According to TASK, a Si dangling bond (backed by three N) with P in place of the Si near the interface of Si3N4 on the polar faces of Al0.25Ga0.75N (5.1 Å into the amorphous Si3N4 from interface 2, the N face, (000-1), of Al0.25Ga0.75N against Si3N4) (remark: one site in one model; a metastable level in HSE06; the glass itself may hold the carrier; a nearby site is lower; a lower state of another sort isn't counted; the same calculation in HSE06 missed its lab check) has a (+1/0) charge transition level above the VBM of Al₀.₂₅Ga₀.₇₅N of 0.87 eV.

At the TASK level, V_Al near the SiO₂/Al₀.₂₅Ga₀.₇₅N interface on the polar faces of Al₀.₂₅Ga₀.₇₅N (5.9 Å into the Al0.25Ga0.75N from interface 1, the metal face, (0001), of Al0.25Ga0.75N against SiO2, at a site bonded to 4 N) (remark: one site in one model; not converged with the cell's size; an unsure charge correction; the same calculation in HSE06 missed its lab check) shows a (-1/-2) charge transition level above the VBM of Al₀.₂₅Ga₀.₇₅N of 1.12 eV and a (-2/-3) charge transition level above the VBM of Al₀.₂₅Ga₀.₇₅N of 1.63 eV.

According to TASK, an N vacancy with added H near the interface of Al2O3 on Al0.25Ga0.75N(0001) (1.5 Å into the Al0.25Ga0.75N from interface 1, the Ga face, (0001), of Al0.25Ga0.75N against Al2O3) (remark: one site in one model; a metastable level in HSE06; the passivant doesn't stay bonded at the defect; includes a wider rearrangement of the stack; its depth differs with its charge; the same calculation in HSE06 missed its lab check) has a (+4/+3) charge transition level above the VBM of Al₀.₂₅Ga₀.₇₅N of 2.55 eV, a (+3/+2) charge transition level above the VBM of Al₀.₂₅Ga₀.₇₅N of 0.95 eV and a (+2/+1) charge transition level above the VBM of Al₀.₂₅Ga₀.₇₅N of 2.40 eV.